Crystal, Symmetry, System, Theory, Remark, Room-temperature resistivity [μΩ-cm], measured
Y6Al2N, "Fm-3m, no. 225", -, PBEsol, doubtful: two programs disagree under PBEsol, 57.3, -
Nb4B2SnGe, "P-6m2, no. 187", -, PBEsol, -, 27.9, -
ScHf2B6, P6/mmm, -, r2SCAN, -, 6.0, -
hcp Rh, "P6_3/mmc, no. 194", -, r2SCAN, -, 9.3, Rh (Fm-3m): resistivity = 4.33 μΩ cm (273 K)
Ru2IrNi2Al5, P4mm, -1.5% uniaxial strain along [100], PBEsol, -, 12.3, -
Ta2TiAl9, "Fmmm, no. 69", -, PBEsol, -, 20.4, -
Pd2InAl, "Fm-3m, no. 225", -, r2SCAN, -, 9.7, -
Ca2AuAg, "P4/mmm, no. 123", -, r2SCAN, -, 11.5, -
ScV2N2, Immm, -, r2SCAN, -, 24.0, -
Sc2N, "I4_1/amd, no. 141", -, r2SCAN, -, 97.1, -
NbCo4Al5, "P4/mmm, no. 123", -, PBEsol, -, 10.8, -
Hf2V2N3, "Imm2, no. 44", -, r2SCAN, -, 107.2, -
SrCd2Si2, "I4/mmm, no. 139", -, r2SCAN, -, 35.9, -
BaCdAl2Si, Imm2, -, PBEsol, -, 35.8, -
Ru4RhAg, "P-6m2, no. 187", -, PBEsol, -, 12.7, -
D019 Ti3In, "P6_3/mmc, no. 194", -, PBEsol, -, 69.6, -